DFT results

We ran the study of a defect in DD-RSH-CAM (with r2SCAN's lattice and size correction) on a V_N center in BeC2N4Zn (space group No. 122) and found that its anion vacancy's donor level below the conduction-band bottom, by DD-RSH-CAM is 1.51 eV, its defect's acceptor level by DD-RSH-CAM, above the valence-band top is 4.68 eV and its defect's deepest level by DD-RSH-CAM, from the nearer band edge is 1.51 eV. We ran the study of a defect in DD-RSH-CAM (with r2SCAN+rVV10's lattice and size correction) on Cl vacancy in Be3SiPS2Cl3 (space group I212121) and found that its anion vacancy's donor level below the conduction-band bottom, by DD-RSH-CAM is 1.29 eV, its defect's acceptor level by DD-RSH-CAM, above the valence-band top is 4.27 eV and its defect's deepest level by DD-RSH-CAM, from the nearer band edge is 1.29 eV.